PBE gives TlBi2 (space group P6/mmm) a volume of 33 Å³/atom. PET-MAD-S 1.6 (machine-learned potential) gives L10 CuNi (+3% axial strain along [100] at fixed cross-section) a lowest optical phonon at the zone centre (negative if imaginary) of 200.7 cm⁻¹. WC predicts that WTiCN (space group P-3m1) (biaxially strained by +1.5% in the (0001) plane) has a density of states at the Fermi level of 0.661 states/eV per atom. r²SCAN+rVV10 predicts that TaNb2P3 (space group C2) (remark: doubtful: it includes the strain energy of another functional's geometry) has a formation energy of -1.1 eV/atom. BLYP gives SrIn2TiO6 (space group R32) (with the lattice vectors of SrLa2TiO6) a hole mass (harmonic mean over directions) of 0.772 m_e. PET-OMat-S (machine-learned potential) predicts that HfMoO5 (space group I4mm) (P = 5 GPa) has a volume of 19 Å³/atom. PET-OMat-S (machine-learned potential) gives Sr2CuO4 (space group I4/mmm) (uniaxially strained by +1.5% along [001]) a volume of 14 Å³/atom. PBE+D3(BJ) predicts that In2O (space group Pn-3m) has a density of states within about 0.2 eV of the Fermi level of 0.539 states/eV per atom, an elastic constant C11 of 62.91 GPa, an elastic constant C12 of 41.40 GPa and an elastic constant C44 of -7.11 GPa.